Calculated properties

formula  symmetry  theory  calculated energy band gap [eV]
monoclinic TaMg2N3  #12  hybrid DFT (HSE06)  2.15
triclinic CuAgTl2F8  #2  hybrid DFT (HSE06)  0.00
monoclinic PtCoO4  #14  hybrid DFT (HSE06)  0.00
rhombohedral NpCa2KO6  #146  hybrid DFT (HSE06)  3.25